DFT results

Crystal  Case  Method  Remark  ΔM_spin of the FM slab upon adsorption [μB per molecule]
clean cobalt (0001) surface  ordered monolayer of the phosphonic acid C8H19O3P (R-PO(OH)2 → RPO3* + H2, R = octyl), surface density 3.81 molecules per nm², 1 in each cell  rev-vdW-DF2  not checked against measurements; uncertain by about 0.2 μB  0.2